Calculations on the (100) surface of CsBePSe4 in I-4 with r2SCAN+rVV10 yield a surface energy of 0.20 J/m2.

Calculations on a (10-11)-oriented GePbTe2 surface in R3m with r2SCAN+rVV10 yield a surface energy of 0.41 J/m2.

With r²SCAN, we obtain for a (111)-oriented CuPt2Zn surface in P4/mmm a surface energy of 1.58 J/m2.

Calculations on a (171)-oriented Al12Pd surface in Cmmm with r²SCAN yield a surface energy of 0.95 J/m2.

Calculations on a (001)-oriented Ba2Pd6Sb surface in C2/m (another cut) with r²SCAN yield a surface energy of 0.82 J/m2.

Calculations on a (151)-oriented ILi3O surface in Cmcm with r2SCAN+D4 yield a surface energy of 0.11 J/m2.

With GGA-PBE, we obtain for a (211)-oriented Al2Ba surface in Fd-3m a surface energy of 0.60 J/m2.

With r²SCAN, we obtain for a (10-1)-oriented AlAuBa2 surface in P2_1/m a surface energy of 0.52 J/m2.

With r²SCAN, we obtain for a (321)-oriented cubic Hf3N4 surface in I-43d a surface energy of 2.10 J/m2.

Calculations on the (101) surface of BaPdPb in Pnma with r²SCAN yield a surface energy of 0.47 J/m2.

With r2SCAN+rVV10, we obtain for the (0001) surface of Ca2InN in P63/mmc a surface energy of 0.81 J/m2.

With r2SCAN+rVV10, we obtain for a (100)-oriented CrO5Ti surface in Cmc2_1 (no spin) a surface energy of 0.48 J/m2.

Calculations on a (100)-oriented Au5Ca surface in F-43m with r2SCAN+rVV10 yield a surface energy of 1.17 J/m2.

Calculations on the (0001) surface of ZrCu2P2 in P-3m1 with r2SCAN+rVV10 yield a surface energy of 0.96 J/m2.

With r2SCAN+rVV10, we obtain for the (110) surface of NbOCl3 in P-421m a surface energy of 0.11 J/m2.

With r²SCAN, we obtain for a (001)-oriented Mg3O5Ti2 surface in I4/mmm a surface energy of 0.97 J/m2.